Computed values

- non-crystalline Y₂O₃, reaction Y-O + HCl → Y-Cl + H-O of one molecule with one Y-O bond, at one 2.27 Å bond picked for a low product, with the attacked Y bonded to 7 O, and the leaving O to 4 Y at angles of 93°, 123° and 133° to the bond, in the product: r2SCAN+rVV10 (remark: a learned potential made the glass; other bonds change too; the molecule falls apart with no barrier; the attacked bond doesn't fully break) distance from the attacked Y to the leaving O 2.29 Å, distance from the attacked Y to the molecule's Cl 2.90 Å, distance from the molecule's Cl to the transferred H 4.07 Å, distance from the leaving O to the transferred H 0.98 Å